zinc-blende gallium(III) antimonide, +1% biaxial strain in the (001) plane by RPBE+D3 => strain energy 1.290 meV per atom, ⟨σ∥⟩ (tension positive) 0.722 GPa